Ca2VO3 (P-3m1) / r2SCAN+U / largest atomic magnetic moment 2.22 μ_B / μ_0M_s 0.00 T / energy of the lowest non-ferromagnetic order relative to the ferromagnetic state -101 meV per magnetic atom
Fe2CoGa (F-43m) / DFT (r2SCAN) / largest atomic magnetic moment 2.79 μ_B / μ_0M_s 1.60 T / magnitude of the spin polarisation P at the Fermi energy 51 % / energy of the lowest non-ferromagnetic order relative to the ferromagnetic state 103 meV per magnetic atom; vs expt.: Fe2CoGa (L2_1, Fm-3m): saturation moment per atom = 1.27 μB
LiNi6O7 (R-3) / r2SCAN+U (remark: the magnetic order is undecided) / largest atomic magnetic moment 1.67 μ_B / μ_0M_s 0.28 T / magnitude of the spin polarisation P at the Fermi energy 92 % / energy of the lowest non-ferromagnetic order relative to the ferromagnetic state -20 meV per magnetic atom
Zr2V3Al (P63/mmc) / DFT (r2SCAN) / largest atomic magnetic moment 1.45 μ_B / μ_0M_s 0.10 T / magnitude of the spin polarisation P at the Fermi energy 7 % / energy of the lowest non-ferromagnetic order relative to the ferromagnetic state -7 meV per magnetic atom
ZrAg2 (I4/mmm) / DFT (r2SCAN) / largest atomic magnetic moment 0.37 μ_B / μ_0M_s 0.00 T / magnitude of the spin polarisation P at the Fermi energy 0.00 % / energy of the lowest non-ferromagnetic order relative to the ferromagnetic state -7 meV per magnetic atom
h-yttrium orthoferrite (P63cm) / r2SCAN+U (remark: the magnetic order is undecided) / largest atomic magnetic moment 3.86 μ_B / μ_0M_s 0.00 T / energy of the lowest non-ferromagnetic order relative to the ferromagnetic state -133 meV per magnetic atom; vs expt.: YFeO3 (orthoferrite (perovskite), Pnma): saturation magnetisation = 0.0106 T (298 K, weak net moment of canted antiferromagnet)
Fe3Ge2O8 (P21/c) / r2SCAN+U / largest atomic magnetic moment 3.99 μ_B / μ_0M_s 0.32 T / energy of the lowest non-ferromagnetic order relative to the ferromagnetic state -37 meV per magnetic atom
Hf3Nb7Cu4 (P4/mmm) / DFT (r2SCAN) / largest atomic magnetic moment 0.12 μ_B / μ_0M_s 0.02 T / magnitude of the spin polarisation P at the Fermi energy 1 % / energy of the lowest non-ferromagnetic order relative to the ferromagnetic state 9 meV per magnetic atom